Computed values

Crystal	Theory	Remark	Result
a-Ge-Se-Te (36 at.% Se and 19 at.% Te, balance Ge)	r2SCAN+rVV10	a learned potential made the glass	density 4.980 g/cc; Young's modulus 27.8 GPa; average coordination number 2.88; average bond distance 2.548 Å; E$_{form}$ -0.0821 eV atom⁻¹
a-Zr-Si-O (cation ratio Zr:Si = 82:18)	r2SCAN+rVV10	a learned potential made the glass	density 5.034 g/cc; Young's modulus 138 GPa; ⟨CN_cation⟩ 6.16; average bond distance 2.080 Å; E$_{form}$ -3.53 eV atom⁻¹
amorphous aluminum magnesium hafnium oxide (Mg/(Al+Mg+Hf) = 0.36, Hf/(Al+Mg+Hf) = 0.28)	r2SCAN+rVV10	a learned potential made the glass	density 5.391 g/cc; Young's modulus 147 GPa; ⟨CN_cation⟩ 5.12; average bond distance 1.984 Å; E$_{form}$ -3.31 eV atom⁻¹
amorphous aluminum phosphorus oxide (P/(Al+P) = 0.25)	r2SCAN+rVV10	a learned potential made the glass	density 2.916 g/cc; Young's modulus 110 GPa; ⟨CN_cation⟩ 4.39; average bond distance 1.739 Å; E$_{form}$ -3.00 eV atom⁻¹
amorphous silicon barium tantalum oxide (Ba/(Si+Ba+Ta) = 0.38, Ta/(Si+Ba+Ta) = 0.12)	r2SCAN+rVV10	a learned potential made the glass	density 4.473 g/cc; Young's modulus 60.4 GPa; ⟨CN_cation⟩ 5.62; average bond distance 2.285 Å; E$_{form}$ -3.16 eV atom⁻¹
amorphous tantalum yttrium oxide (Y/(Ta+Y) = 0.38)	r2SCAN+rVV10	a learned potential made the glass	density 7.012 g/cc; Young's modulus 92.6 GPa; ⟨CN_cation⟩ 6.07; average bond distance 2.113 Å; E$_{form}$ -3.35 eV atom⁻¹
amorphous In-doped SnO$_2$ (22 cation % In)	r2SCAN+rVV10	a learned potential made the glass	density 6.495 g/cc; Young's modulus 116 GPa; ⟨CN_cation⟩ 5.79; average bond distance 2.085 Å; E$_{form}$ -1.73 eV atom⁻¹
a-SiAlBON (17.6 at.% Si, 14.4 at.% Al, 7 at.% B, 48.2 at.% O and 12.8 at.% N)	r2SCAN+rVV10	a learned potential made the glass	density 2.655 g/cc; Young's modulus 112 GPa; ⟨CN_cation⟩ 3.96; average bond distance 1.689 Å; E$_{form}$ -2.51 eV atom⁻¹
a-ZrHfYON (15.9 at.% Zr, 12 at.% Hf, 7.4 at.% Y, 59.4 at.% O and 5.2 at.% N)	r2SCAN+rVV10	a learned potential made the glass	density 6.842 g/cc; Young's modulus 134 GPa; ⟨CN_cation⟩ 6.32; average bond distance 2.165 Å; E$_{form}$ -3.55 eV atom⁻¹
amorphous CoZr alloy (atomic ratio Co:Zr = 90:10)	DFT-r2SCAN	a learned potential made the glass	density 8.598 g/cc; average bond distance 2.578 Å; E$_{form}$ 0.0192 eV atom⁻¹
amorphous B34Co34Fe32	DFT-r2SCAN	a learned potential made the glass	density 7.490 g/cc; average coordination number 11.9; average bond distance 2.356 Å; E$_{form}$ -0.0391 eV atom⁻¹
amorphous Si71Y29 oxynitride with 61% N	r2SCAN+rVV10	a learned potential made the glass	density 3.708 g/cc; Young's modulus 160 GPa; ⟨CN_cation⟩ 4.69; average bond distance 1.970 Å; E$_{form}$ -2.03 eV atom⁻¹
amorphous La47Nb33Ti20 oxide	r2SCAN+rVV10	a learned potential made the glass	density 5.387 g/cc; Young's modulus 88.5 GPa; ⟨CN_cation⟩ 6.52; average bond distance 2.257 Å; E$_{form}$ -3.42 eV atom⁻¹
a-Zn-Mg-O (cation ratio Zn:Mg = 78:22)	r2SCAN+rVV10	a learned potential made the glass	density 4.890 g/cc; Young's modulus 86.0 GPa; ⟨CN_cation⟩ 4.06; average bond distance 1.976 Å; E$_{form}$ -1.79 eV atom⁻¹
a-Se-Si-As (15 at.% Si and 7 at.% As, balance Se)	r2SCAN+rVV10	a learned potential made the glass	density 3.806 g/cc; Young's modulus 11.6 GPa; average coordination number 2.37; average bond distance 2.335 Å; E$_{form}$ -0.158 eV atom⁻¹
a-IZO (Zn:In = 69:31)	r2SCAN+rVV10	a learned potential made the glass	density 6.098 g/cc; Young's modulus 97.6 GPa; ⟨CN_cation⟩ 4.56; average bond distance 2.049 Å; E$_{form}$ -1.61 eV atom⁻¹
amorphous silicon aluminum oxide (Si$_{0.88}$Al$_{0.12}$O$_{1.94}$)	r2SCAN+rVV10	a learned potential made the glass	density 2.305 g/cc; Young's modulus 73.0 GPa; ⟨CN_cation⟩ 4.00; average bond distance 1.634 Å; E$_{form}$ -2.98 eV atom⁻¹
a-SiAlON (36.3 at.% Si, 3.6 at.% Al, 24 at.% O and 36 at.% N)	r2SCAN+rVV10	a learned potential made the glass	density 2.902 g/cc; Young's modulus 195 GPa; ⟨CN_cation⟩ 4.01; average bond distance 1.718 Å; E$_{form}$ -1.74 eV atom⁻¹
amorphous Fe-Co-B alloy (15 at.% Co and 12 at.% B, balance Fe)	DFT-r2SCAN	a learned potential made the glass	density 7.653 g/cc; average coordination number 12.5; average bond distance 2.511 Å; E$_{form}$ 0.0549 eV atom⁻¹
a-Zr0.66Hf0.28La0.06O1.51N0.31	r2SCAN+rVV10	a learned potential made the glass	density 6.673 g/cc; Young's modulus 144 GPa; ⟨CN_cation⟩ 6.22; average bond distance 2.153 Å; E$_{form}$ -3.32 eV atom⁻¹
amorphous tantalum titanium tungsten bismuth oxide (Ti/(Ta+Ti+W+Bi) = 0.17, W/(Ta+Ti+W+Bi) = 0.08, Bi/(Ta+Ti+W+Bi) = 0.06)	r2SCAN+rVV10	a learned potential made the glass	density 7.101 g/cc; Young's modulus 85.7 GPa; ⟨CN_cation⟩ 5.63; average bond distance 1.974 Å; E$_{form}$ -2.92 eV atom⁻¹
amorphous Mg50Y35Hf15 oxide	r2SCAN+rVV10	a learned potential made the glass	density 5.136 g/cc; Young's modulus 123 GPa; ⟨CN_cation⟩ 5.45; average bond distance 2.139 Å; E$_{form}$ -3.37 eV atom⁻¹
amorphous Si66Al17Y17 oxynitride with 49% N	r2SCAN+rVV10	a learned potential made the glass	density 3.352 g/cc; Young's modulus 147 GPa; ⟨CN_cation⟩ 4.45; average bond distance 1.886 Å; E$_{form}$ -2.17 eV atom⁻¹
a-Ge-Se-Sb-Te (28 at.% Se, 17 at.% Sb and 10 at.% Te, balance Ge)	r2SCAN+rVV10	a learned potential made the glass	density 5.254 g/cc; Young's modulus 35.1 GPa; average coordination number 3.12; average bond distance 2.582 Å; E$_{form}$ -0.00803 eV atom⁻¹
amorphous tin zinc zirconium oxide (Zn/(Sn+Zn+Zr) = 0.3, Zr/(Sn+Zn+Zr) = 0.23)	r2SCAN+rVV10	a learned potential made the glass	density 6.102 g/cc; Young's modulus 123 GPa; ⟨CN_cation⟩ 5.63; average bond distance 2.072 Å; E$_{form}$ -2.20 eV atom⁻¹
amorphous Hf84La16 oxide	r2SCAN+rVV10	a learned potential made the glass	density 8.850 g/cc; Young's modulus 140 GPa; ⟨CN_cation⟩ 6.51; average bond distance 2.178 Å; E$_{form}$ -3.75 eV atom⁻¹
amorphous Fe77B13Nb10	DFT-r2SCAN	a learned potential made the glass	density 7.630 g/cc; average coordination number 12.2; average bond distance 2.557 Å; E$_{form}$ 0.0677 eV atom⁻¹
amorphous silicon boron oxide (Si$_{0.91}$B$_{0.09}$O$_{1.955}$)	r2SCAN+rVV10	a learned potential made the glass	density 2.185 g/cc; Young's modulus 64.2 GPa; ⟨CN_cation⟩ 3.92; average bond distance 1.602 Å; E$_{form}$ -2.94 eV atom⁻¹
amorphous Al57Si36Ca7 oxide	r2SCAN+rVV10	a learned potential made the glass	density 2.703 g/cc; Young's modulus 96.1 GPa; ⟨CN_cation⟩ 4.39; average bond distance 1.805 Å; E$_{form}$ -3.11 eV atom⁻¹
amorphous Zr41Hf32La27 oxide	r2SCAN+rVV10	a learned potential made the glass	density 6.921 g/cc; Young's modulus 117 GPa; ⟨CN_cation⟩ 6.59; average bond distance 2.235 Å; E$_{form}$ -3.72 eV atom⁻¹
amorphous indium gallium tungsten oxide (Ga/(In+Ga+W) = 0.29, W/(In+Ga+W) = 0.15)	r2SCAN+rVV10	a learned potential made the glass	density 6.417 g/cc; Young's modulus 97.6 GPa; ⟨CN_cation⟩ 5.24; average bond distance 2.039 Å; E$_{form}$ -1.94 eV atom⁻¹
amorphous hafnium yttrium oxide (Hf$_{0.89}$Y$_{0.11}$O$_{1.945}$)	r2SCAN+rVV10	a learned potential made the glass	density 9.196 g/cc; Young's modulus 151 GPa; ⟨CN_cation⟩ 6.58; average bond distance 2.140 Å; E$_{form}$ -3.75 eV atom⁻¹